First-principles data

InGaZnO₄ quenched into the amorphous state at 270 K ps⁻¹, O atom (bonded to 2 In and 1 Ga at 1.86 to 2.16 Å), defect-free, quenched sample 3; HSE06 on r²SCAN geometries (remark: such values missed their lab check; a learned potential made the glass); ¹⁷O quadrupolar coupling constant C_Q 5.77 MHz
bare TiN(100), reaction RuCp2 → C10H9Ru* + H* (by C-H scission, on the surface's metal atoms; RuCp2 = bis(cyclopentadienyl)ruthenium), 1.16 nm² cell; rev-vdW-DF2//r²SCAN+rVV10 (remark: not checked against measurements; a structure isn't fully relaxed); reaction energy from the separated reactants to the adsorbed products 0.83 eV
a 4-atom Ru cluster on monolayer 1T-HfS2, unreacted with the surface; DFT (PBEsol) (remark: the same calculation in r2SCAN+rVV10 missed its lab check; rests on an intact structure that is metastable against reacting with the surface; the flat form isn't level); energy of the heaped or upright form less the flat-lying form 2.79 eV
interstitial C impurity at a Σ17 asymmetric high-angle grain boundary in bcc Mo (61.9°, (1 -5 5)/(-7 -1 1)), site ranked 7 of 64 from the most stable by a learned potential, 0.71 solute atoms per nm²; LAK + Landauer transport (remark: the same calculation in r2SCAN missed its lab check on pure metals' clean boundaries); additional specific resistance due to the solute -0.037 fΩ m²; resistance–area product (RA) 0.988 fΩ m²; mean electron reflection probability for incidence from the (1 -5 5) grain 52.1 %; mean electron reflection probability for incidence from the (-7 -1 1) grain 54.9 %; Landauer conductance per unit area 0.5415 ×10¹⁵ S/m²
bare Si(100) p(2×2) surface with tilted dimers, surface Si atom (bonded to 3 Si, and to Ge of the adsorbate; 0.3 Å below the adsorbate-free surface's top heavy atom) beside reacted GeH4 (split into GeH3 (on Si) and H (on Si)), coverage 0.85 per nm²; HSE06 ΔSCF on r²SCAN+rVV10 geometries (remark: its lab check passed, but had no case like this; other products may be lower); EB(Si 2p3/2) (adsorbate-free surface E_vac = 0, calibrated to one experimental line) 104.59 eV; Si 2p3/2 binding energy shift relative to the substrate peak 0.29 eV
the gas-phase dissociation SnMe(NH2)3⁺ → SnMe(NH2)2⁺ + NH2; ωB97M-V//ωB97X-D3(BJ) (remark: not checked against measurements); 0 K dissociation energy 1.22 eV
cubic LiCu₂Si (lithium copper silicide) (space group Fm-3m, No. 225); HSE06 hybrid DFT (remark: not checked against measurements); spin-summed Fermi surface area 33.6 Å⁻²; ⟨vF⟩ 13.1 ×10⁵ m/s; electronic density of states at the Fermi energy, N(EF) 0.186 states/(eV atom)
rutile TiO2 with 2 Al for Ti and 1 O vacancy in 8 formula units, lowest arrangement found, (110) film clamped to the lattice of MoO2, space group P1, the ideal rutile cell's axes a ≤ b; DFT (PBEsol) (remark: not checked against measurements; undoped rutile TiO2 comes out much too soft; includes local shifts around the defects); mean Ti polar displacement ⟨ua⟩ 0.013 Å; mean Ti polar displacement ⟨ub⟩ 0.018 Å; average c-axis polar displacement of titanium atoms 0.022 Å
Al(100) + 18.9 Cl/nm² (adsorbed on the bare surface), removal of one surface atom as AlCl(g), 1.27 nm² cell; RPBE//r²SCAN+rVV10 (remark: not checked against measurements; a rebuilt layer, which a real surface needn't reach; an upper bound); lowest removal energy found among the sites, with any ligands supplied by the surface -0.94 eV
gaseous AlCl(NCO)⁺, singlet, cation of: chloro(isocyanato)aluminium; ωB97X-D3(BJ); net Hirshfeld charge on the Al atom 1.05 e; net Hirshfeld charge on the Cl atom 0.01 e; Hirshfeld charge on the isocyanato ligand -0.06 e
Ru monomer at a triangular-microfacet B step of Ru(0001) with every third edge atom replaced by Ge; transition-state theory on RPBE with PBEsol's prefactor (remark: the same calculation in r2SCAN+rVV10 missed its lab check on barriers; the adatom is metastable, as it's lower once it enters or rearranges the surface; functionals disagree on its spin; the added element's arrangement is assumed; the prefactor is assumed, and may be tenfold off; only a scale, as the barrier is under 3 kT); exchange-mediated step-descent rate per path, 100 °C 2e+11 s⁻¹; exchange-mediated step-descent rate per path, 250 °C 4.6e+11 s⁻¹; exchange-mediated step-descent rate per path, 400 °C 7.3e+11 s⁻¹
gaseous Ta(NtBu)(NMe2), name: (tert-butylimido)(dimethylamido)tantalum; B2GP-PLYP-D3(BJ)//ωB97X-D3(BJ); S–T gap E_triplet − E_singlet (without ZPVE) 0.60 eV
Al/Co-terminated CoAl(110) with adsorbed Al(C₂H₅)₂; RPBE//rev-vdW-DF2 (remark: the same calculation in rev-vdW-DF2 missed its lab check); formation energy relative to Al(s), CH₄(g) and H₂(g) 2.51 eV
reaction Ir(cod)Cp(g) + 5/4 CH3CH(CH3)OH(g) → Ir(s) + 13/8 cod(g) + 5/4 CH3C(CH2)OH(g), cod: 1,5-cyclooctadiene; r²SCAN+rVV10//rev-vdW-DF2 (remark: this method missed its lab check, putting depositions too far uphill); E_elec(products) − E_elec(reactants) 0.60 eV; reaction Gibbs energy at 200 °C with all gaseous species at partial pressures of 1 bar -0.02 eV; reaction Gibbs energy at 300 °C with all gaseous species at partial pressures of 1 bar -0.15 eV; reaction Gibbs energy at 400 °C with all gaseous species at partial pressures of 1 bar -0.28 eV
4H-SiC, Auᵢ center, in the lowest form on its migration path; HSE06 hybrid DFT (remark: a rival form or path lies close; not checked against measurements); V_rel (q = -1, EF = VBM) 21.0 Å3; relaxation volume of the defect with charge -1, electron chemical potential at the CBM 20.6 Å3
gaseous ZrOF, name: fluorooxozirconium; ωB97M-V//ωB97X-D3(BJ); Zr 5s character of the excess-electron orbital in the relaxed anion 70 %; Zr 4d character of the excess-electron orbital in the relaxed anion 16 %; share of the attached electron's orbital in the relaxed anion not accounted for by the isolated atoms' occupied shells 12 %; root-mean-square radius of the excess electron's orbital at the optimized anion geometry 2.3 Å